{"formula": "AlZn3Ca2", "sg": "P6_3/mmc", "xc": "PBEsol", "computed electronic band gap [eV]": 0.0}
{"formula": "Mn2CuAs2O8", "sg": "P-1", "case": "(001) surface, 12.3 Å film", "xc": "HSE06", "computed electronic band gap [eV]": 2.5}
{"formula": "IrKF6", "sg": "R-3m", "xc": "HISS", "computed electronic band gap [eV]": 3.0}
{"formula": "Mn3Hf2Ge", "sg": "P6_3/mmc", "case": "(10-10) slab, 12.8 Å film", "xc": "HISS", "computed electronic band gap [eV]": 0.0}
{"formula": "Ti3SnC", "sg": "P4/mbm", "case": "(100) surface, 8.9 Å film", "xc": "HSE06", "computed electronic band gap [eV]": 0.0}
{"formula": "Co2CsS2", "sg": "I4/mmm", "xc": "BLYP", "computed electronic band gap [eV]": 0.0}
{"formula": "Lu4SrBa2O9", "sg": "R32", "xc": "HSE06", "computed electronic band gap [eV]": 4.7}
{"formula": "Cd2Pb2S3Te", "sg": "Cm", "xc": "HSE06", "computed electronic band gap [eV]": 1.3}